Crystal, Space group, Theory, Result
Al3InPSb3, #25, r²SCANh, calculated direct band gap 1.280 eV
Pd2TlRbCs2S4, #8, HSE, E_form -0.9 eV per atom